{"compound": "Fm-3m MgO(100) on P4/nmm LaOF(100), fit 2", "method": "r²SCAN+rVV10 with HSE06 band edges", "valence band discontinuity ΔE_v (positive if higher in the film) [eV]": 0.431, "conduction band discontinuity ΔE_c (positive if higher in the film) [eV]": 0.730}
{"compound": "Fm-3m SrF2(111) on P63/mmc YSF(0001)", "method": "r²SCAN+rVV10 with HSE06 band edges", "valence band discontinuity ΔE_v (positive if higher in the film) [eV]": -3.31, "conduction band discontinuity ΔE_c (positive if higher in the film) [eV]": 2.22}
{"compound": "orthorhombic LaScO3(100) on top of tetragonal AlInP2(112) [zincblende (110)]", "method": "r²SCAN+rVV10 with HSE06 band edges", "valence band discontinuity ΔE_v (positive if higher in the film) [eV]": -2.53, "conduction band discontinuity ΔE_c (positive if higher in the film) [eV]": 1.12}
{"compound": "cubic CaF2(111) on top of rhombohedral RbHoO2(0001), fit 2", "method": "r²SCAN+rVV10 with HSE06 band edges", "remark": "4f levels left out", "valence band discontinuity ΔE_v (positive if higher in the film) [eV]": -7.01, "conduction band discontinuity ΔE_c (positive if higher in the film) [eV]": -2.58}
{"compound": "rhombohedral Al2O3(0001) on top of cubic CdO(100)", "method": "r²SCAN+rVV10 with HSE06 band edges", "valence band discontinuity ΔE_v (positive if higher in the film) [eV]": -1.70, "conduction band discontinuity ΔE_c (positive if higher in the film) [eV]": 5.61}
{"compound": "cubic NaCl(100) on top of cubic CsPbCl3(110), fit 2", "method": "r²SCAN+rVV10 with HSE06 band edges", "valence band discontinuity ΔE_v (positive if higher in the film) [eV]": -2.68, "conduction band discontinuity ΔE_c (positive if higher in the film) [eV]": 2.46}
{"compound": "cubic BeSe(100) on top of hexagonal CdSe(11-20)", "method": "r²SCAN+rVV10 with HSE06 band edges", "valence band discontinuity ΔE_v (positive if higher in the film) [eV]": -0.0568, "conduction band discontinuity ΔE_c (positive if higher in the film) [eV]": 1.82}
{"compound": "trigonal SiO2(01-11) on top of tetragonal MnF2(100)", "method": "r²SCAN+rVV10 with HSE06 band edges", "valence band discontinuity ΔE_v (positive if higher in the film) [eV]": -2.27, "conduction band discontinuity ΔE_c (positive if higher in the film) [eV]": 0.781}
{"compound": "cubic SrF2(110) on top of orthorhombic K2SO4(010)", "method": "r²SCAN+rVV10 with HSE06 band edges", "valence band discontinuity ΔE_v (positive if higher in the film) [eV]": -1.62, "conduction band discontinuity ΔE_c (positive if higher in the film) [eV]": -0.134}
{"compound": "cubic K2O(111) on top of tetragonal Ca4As2O(101)", "method": "r²SCAN+rVV10 with HSE06 band edges", "valence band discontinuity ΔE_v (positive if higher in the film) [eV]": -1.42, "conduction band discontinuity ΔE_c (positive if higher in the film) [eV]": -0.0652}
{"compound": "Fm-3m LiF(100) on F-43m BeTe(100)", "method": "r²SCAN+rVV10 with HSE06 band edges", "valence band discontinuity ΔE_v (positive if higher in the film) [eV]": -6.85, "conduction band discontinuity ΔE_c (positive if higher in the film) [eV]": 2.62}
{"compound": "trigonal SiO2(01-11) on top of orthorhombic ZnO2H2(001)", "method": "r²SCAN+rVV10 with HSE06 band edges", "valence band discontinuity ΔE_v (positive if higher in the film) [eV]": -1.14, "conduction band discontinuity ΔE_c (positive if higher in the film) [eV]": 1.80}